Calculated properties

LDA run on rhombohedral Li₄Co₃NiO₈ (lithium cobalt nickel oxide) (R3̄m, No. 166) finished: magnetic moment = 0.06 μB per atom
LDA run on tetragonal MnO₂ (manganese oxide) (P4₂nm, No. 102), at 4 gigapascals finished: magnetic moment = 0.00 μB per atom
PBEsol run on tetragonal Fe₆GaSn intermetallic (P4/mmm, No. 123), [100], [001] shear strain component = +2.25% finished: magnetic moment = 1.68 μB per atom
PBEsol run on Mg3FeSi2O8 (Pmc21), +1% biaxial strain in the (001) plane finished: magnetic moment = 0.29 μB per atom
PBE run on FePtPdNi (Pmmm), +3% biaxial strain in the (001) plane, other dimensions held finished: magnetic moment = 1.19 μB per atom
WC run on cubic MgGdFe₄ intermetallic (F4̄3m, No. 216) (remark: not the ground state) finished: magnetic moment = 2.34 μB per atom
PBEsol run on tetragonal Sr₂TiMoO₆ (strontium titanium molybdenum oxide) (I4/m, No. 87), (110) plane strained biaxially by -1% finished: magnetic moment = 0.00 μB per atom
PBEsol run on monoclinic HfVNb₂N₄ (hafnium vanadium niobium nitride) (P2/m, No. 10) finished: magnetic moment = 0.07 μB per atom
PBE run on rhombohedral LaBiFe₂O₆ (lanthanum bismuth iron oxide) (R3, No. 146), (112̄0) plane strained biaxially by -3% finished: magnetic moment = 0.00 μB per atom
PBEsol run on tetragonal ScMn₂AlAs (scandium manganese aluminum arsenide) (I4mm, No. 107), alternating spin-up and spin-down (100) planes finished: magnetic moment = 0.00 μB per atom
WC run on PtCrO2 (C2/m) finished: magnetic moment = 0.00 μB per atom
r²SCAN run on cubic Ce₃Tl intermetallic (Pm3̄m, No. 221), (001) plane strained biaxially by +2% finished: magnetic moment = 1.23 μB per atom
PBEsol run on rhombohedral CoCu₂Al intermetallic (R3̄m, No. 166) finished: magnetic moment = 0.42 μB per atom
PBE run on Co5AgCu2 (Pm), -0.8% biaxial strain in the (100) plane finished: magnetic moment = 1.04 μB per atom
PBE run on cubic BaCaFeNbO₆ (F4̄3m, No. 216), same cell size and shape as SrCaFeNbO₆ (remark: doubtful) finished: magnetic moment = 0.27 μB per atom
PBE+D3(BJ) run on monoclinic VPtS₄ (vanadium platinum sulfide) (C2/m, No. 12), same cell size and shape as VPtSe₄ finished: magnetic moment = 0.19 μB per atom
rSCAN run on anti-ThCr2Si2-type Er₂BiO₂ (I4/mmm, No. 139), at 8 gigapascals finished: magnetic moment = 1.16 μB per atom
WC run on tetragonal LaMnZn₂ intermetallic (P4/mmm, No. 123) finished: magnetic moment = 0.82 μB per atom
HSEsol run on HfWTi2O8 (Cmmm) finished: magnetic moment = 0.17 μB per atom
r²SCAN run on MnAuAl4 (I422) finished: magnetic moment = 0.43 μB per atom
RPBE run on orthorhombic BaCo₂CO (Fmmm, No. 69) finished: magnetic moment = 0.01 μB per atom
PBEsol run on LiNbO3-type TiFeO₃ finished: magnetic moment = 0.00 μB per atom
PBE run on Y2Fe15Al2 (R-3m) finished: magnetic moment = 1.46 μB per atom
LDA run on monoclinic Fe₃CoPt₈ intermetallic (P2/m, No. 10), same cell size and shape as Fe₃CoNi₈ (remark: doubtful) finished: magnetic moment = 0.16 μB per atom
WC run on rutile VO2 (P42/mnm), +1.6% biaxial strain in the (001) plane finished: magnetic moment = 0.33 μB per atom
PBEsol run on monoclinic ordered MnS₀.₈Se₀.₂ (Cm, No. 8) finished: magnetic moment = 2.36 μB per atom
PBEsol run on tetragonal Fe₂PtPd intermetallic (P4/mmm, No. 123), spin-polarized, FM finished: magnetic moment = 1.65 μB per atom
revPBE run on monoclinic LiCoF₄ (lithium cobalt fluoride) (P2₁/c, No. 14) finished: magnetic moment = 0.00 μB per atom
PBE+U run on tetragonal AgCoNbO₄ (silver cobalt niobium oxide) (P4₃22, No. 95) finished: magnetic moment = 0.00 μB per atom
PBEsol run on rhombohedral CoFe intermetallic (R3̄m, No. 166), uniaxial strain ε = +0.75% along [0001] finished: magnetic moment = 2.00 μB per atom; vs experimental value: unstrained CoFe (Pm-3m): saturation moment per atom 2.42 μB (ordered alloy)
rVV10 run on CdI2-type VCl₂ (remark: not the ground state) finished: magnetic moment = 1.00 μB per atom
LDA+U run on YBaCuCrO5 (P4mm) finished: magnetic moment = 0.36 μB per atom